| compound | space group | theory | G [GPa] | tensile modulus [GPa] | Poisson's ratio | mass density [g/cc] | K [GPa] | universal elastic anisotropy index | expt. |
|---|---|---|---|---|---|---|---|---|---|
| Ca-Zn compound CaZn | Cmcm | r2SCAN | 14.7 | 38.6 | 0.31 | 3.35 | 34.2 | 1.5 | density = 3.23 g/cm³ (CrB type, X-ray density, X-ray diffraction) |
| anhydrite-type sodium perchlorate | - | r2SCAN | 12.7 | 32.8 | 0.29 | 2.57 | 25.9 | 3.1 | density = 2.5 g/cm³ (orthorhombic, single crystal) |
| strontium platinum gallium silicide Sr2Pt3GaSi4 | P-4m2 | r2SCAN | 44.0 | 117 | 0.33 | 8.46 | 116 | 0.24 | - |
| yttrium ruthenium germanide YRuGe2 | P21/m | r2SCAN | 39.0 | 105 | 0.35 | 7.22 | 117 | 2.1 | - |